Computed values

Q: What does HSE06 + one-dimensional multiphonon theory give for Te on O's site in wurtzite ZnO [P63mc] (net spin 1 μB at charge +1 and 0 μB at charge 0) (remark: from an extrapolated curve; depends on where the coupling is taken; such values missed their lab check badly, and real capture can be far faster)?
A: The direct multiphonon capture cross-section at 300 K (hole capture at charge 0) is 3.1e-16 cm², the direct multiphonon capture cross-section at 150 K (hole capture at charge 0) is 3.2e-16 cm², the direct multiphonon capture cross-section at 450 K (hole capture at charge 0) is 3.1e-16 cm², the direct multiphonon capture coefficient at 300 K (hole capture at charge 0) is 2.8e-09 cm³/s and the activation energy of the capture cross-section near 300 K (hole capture at charge 0) is 0.00 eV.